Calculated properties

AlN, Y-on-Al substitution adjacent to a Mg-on-Al substitution, charge +1, spin 1, about C1 symmetry, nucleus: Al with 4 N at 1.86 to 1.94 Å, 4.69 Å from the atom with the most spin by DD-PBE0 on HSE06 geometries → quadrupole coupling eQVzz/h of ²⁷Al 9.35 MHz, net spin on the atom (in its Voronoi cell) -0.001 electrons
sapphire (Al2O3), Si-on-Al substitution adjacent to a Mg-on-Al substitution, charge +1, spin 1/2, about C1 symmetry, nucleus: Al with 6 O at 1.83 to 1.98 Å, 1.87 Å from the atom with the most spin by r2SCAN on HSE06 geometries → quadrupole coupling eQVzz/h of ²⁷Al -2.25 MHz, net spin on the atom (in its Voronoi cell) -0.007 electrons